Calculated properties

* Pnma PtSi(100)/Pnma FeB(001) junction: r²SCAN+rVV10 work of separation 2.88 J/m², shortest distance across 2.03 Å, contact potential 0.392 eV
* Fm$\bar{3}$m BaTe(100)/F$\bar{4}$3m LiAlSi(110) junction, fit 2: r²SCAN+rVV10 work of separation 0.494 J/m², shortest distance across 2.76 Å, interface dipole -0.717 eV
* Fd-3m Si(100) on Pa-3 ZnSe2(100): r²SCAN+rVV10 work of separation 1.38 J/m², shortest distance across 2.19 Å, interface dipole -0.387 eV
* P63/mmc Mg(0001) on Pm-3m ScPt(111): r²SCAN+rVV10 work of separation 2.47 J/m², shortest distance across 2.59 Å, contact potential -0.461 eV
* P4$_2$/mnm GeO$_2$(100)/R3c LiTaO$_3$(11$\bar{2}$0) junction: r²SCAN+rVV10 work of separation 2.63 J/m², shortest distance across 1.80 Å, interface dipole 1.34 eV
* Cmcm NiB(111)/F$\bar{4}$3m AlP(110) junction: r²SCAN+rVV10 (remark: this method failed a lab check: work of separation) work of separation 1.60 J/m²
* I4$_1$/a BaAu$_2$O$_4$(101)/R$\bar{3}$m MgAl$_2$Se$_4$(0001) junction: r²SCAN+rVV10 work of separation 0.607 J/m², shortest distance across 1.78 Å, interface dipole -0.321 eV
* R$\bar{3}$m LaCuO$_2$(01$\bar{1}$2)/F$\bar{4}$3m GaAs(110) junction, fit 2: r²SCAN+rVV10 work of separation 0.650 J/m², shortest distance across 1.91 Å, interface dipole -1.00 eV
* Pm$\bar{3}$m YZn(110)/Pm$\bar{3}$m BaNbO$_3$(110) junction: r²SCAN+rVV10 work of separation 1.74 J/m², shortest distance across 2.11 Å, contact potential 0.696 eV
* I4/mcm CsN3(112) on P63/mmc GaS(0001): r²SCAN+rVV10 work of separation 0.231 J/m², shortest distance across 3.41 Å, interface dipole -0.250 eV
* P6$_3$/mmc Tc(0001)/Immm K$_2$PtS$_2$(001) junction, fit 2: r²SCAN+rVV10 (remark: this method failed a lab check: work of separation) work of separation 0.557 J/m²
* R$\bar{3}$c LaCuO$_3$(10$\bar{1}$4)/I4/mmm Hf$_3$Te$_2$(001) junction: r²SCAN+rVV10 work of separation 1.24 J/m², shortest distance across 1.97 Å, contact potential 2.02 eV
* I4/m Nb$_4$N$_5$(001)/Fm$\bar{3}$m TaN(100) junction: r²SCAN+rVV10 work of separation 3.54 J/m², shortest distance across 2.15 Å, contact potential -0.0407 eV
* P6$_3$/mmc Nb$_4$AlC$_3$(0001)/P3$_1$21 GaAsO$_4$(0001) junction: r²SCAN+rVV10 (remark: this method failed a lab check: work of separation) work of separation 3.27 J/m²
* F-43m BeTe(110) on Fd-3m Si(110), fit 3: r²SCAN+rVV10 work of separation 1.31 J/m², shortest distance across 2.23 Å, interface dipole -0.566 eV
* R3m BaTiO3(11-20) on I-42d CuInS2(101), fit 2: r²SCAN+rVV10 work of separation 0.839 J/m², shortest distance across 2.13 Å
* Fm$\bar{3}$m Au(111)/I4/mcm CsN$_3$(100) junction: r²SCAN+rVV10 (remark: this method failed a lab check: work of separation) work of separation 0.429 J/m²
* P63/mmc ZrNi3(10-10) on Fm-3m GeTe(100): r²SCAN+rVV10 (remark: this method failed a lab check: work of separation) work of separation 2.42 J/m²
* R-3m RbErS2(0001) on Pmn21 Ag3PSe4(010): r²SCAN+rVV10 work of separation 0.336 J/m², shortest distance across 3.57 Å, interface dipole -2.68 eV
* Fm$\bar{3}$m LaH$_2$(111)/Fm$\bar{3}$m Cu(111) junction: r²SCAN+rVV10 work of separation 2.10 J/m², shortest distance across 1.79 Å, contact potential -2.18 eV
* Fm$\bar{3}$m HfO$_2$(110)/F$\bar{4}$3m ScNiSb(110) junction: r²SCAN+rVV10 work of separation 1.74 J/m², shortest distance across 2.06 Å, interface dipole -1.53 eV
* P4$_2$/mnm IrO$_2$(110)/Fm$\bar{3}$m Cu(100) junction, fit 4: r²SCAN+rVV10 work of separation 2.56 J/m², shortest distance across 1.88 Å, contact potential 1.51 eV
* I4/m Ti$_5$Se$_4$(100)/Fd$\bar{3}$m SrPd$_2$(110) junction: r²SCAN+rVV10 work of separation 1.58 J/m², shortest distance across 2.39 Å, contact potential -0.413 eV
* Fm-3m Cu(100) on C2221 BaNb2O6(010): r²SCAN+rVV10 (remark: this method failed a lab check: work of separation) work of separation 0.859 J/m²
* Pm$\bar{3}$m LaPd$_3$(100)/P4$_2$/ncm AuI(001) junction: r²SCAN+rVV10 (remark: this method failed a lab check: work of separation) work of separation 1.02 J/m²
* I4/mmm In(110)/Pm$\bar{3}$n V$_3$Si(100) junction, fit 3: r²SCAN+rVV10 work of separation 2.44 J/m², shortest distance across 2.79 Å, contact potential -0.318 eV
* TiAl-ended Ti$_3$AlN(111) (antiperovskite structure)/Ag(001) interface: r²SCAN+rVV10 work of separation 2.86 J/m², work of adhesion (at most twice the metal's surface energy) 2.59 J/m², contact angle 0 degrees, spacing 2.18 Å
* Im$\bar{3}$m Li(100)/Fm$\bar{3}$m ScS(100) junction: r²SCAN+rVV10 work of separation 0.791 J/m², shortest distance across 2.26 Å, contact potential 0.309 eV
* P-6m2 NbN(10-10) on P4/mcc NbTe4(110), fit 2: r²SCAN+rVV10 work of separation 0.309 J/m², shortest distance across 3.14 Å, contact potential 1.47 eV
* P-3m1 HfS2(0001) on Fm-3m ZrO2(111), fit 2: r²SCAN+rVV10 work of separation 0.305 J/m², shortest distance across 2.92 Å, interface dipole 0.0225 eV
* F$\bar{4}$3m GaP(110)/Cmcm BaZnOS(110) junction: r²SCAN+rVV10 work of separation 1.07 J/m², shortest distance across 1.62 Å, interface dipole 1.15 eV
* P6$_3$/mmc Hf$_2$S(0001)/Fm$\bar{3}$m SrTe(100) junction, fit 2: r²SCAN+rVV10 (remark: this method failed a lab check: work of separation) work of separation 1.13 J/m²